Al3Sc (Pm-3m), P trapped at a vacancy of Sc; RPBE on rescaled r²SCAN geometries (remark: not checked against measurements); base-10 logarithm of the number of vacancies per host atom needed to bind half of the phosphorus atoms at 100 °C -19.4; base-10 logarithm of the number of vacancies per host atom needed to bind half of the phosphorus atoms at 400 °C -11.1; base-10 logarithm of the number of vacancies per host atom needed to bind half of the phosphorus atoms at 800 °C -7.2
amorphous Al2O3 with 7.2 OH per nm², reaction C2H5S* + H2 → EtSH + H* at a full inhibitor layer of ethanethiol (bound by EtSH + OH* → C2H5S* + H2O; 4.5 per nm²), 1.11 nm² cell, gas at 10 Pa; transition-state theory on optB88-vdW//r²SCAN+rVV10 (remark: r2SCAN+rVV10 missed its lab check on layers' densities and losses; an approximate top, which may be no true saddle; one patch of a glass that a learned potential made; the slab has a lower form); lg(r_net / s⁻¹) per site, competing pathways excluded, T = 150 °C -15.7; lg(r_net / s⁻¹) per site, competing pathways excluded, T = 250 °C -12.3; lg(r_net / s⁻¹) per site, competing pathways excluded, T = 350 °C -10.0; lg(r_net / s⁻¹) per site, competing pathways excluded, T = 450 °C -8.3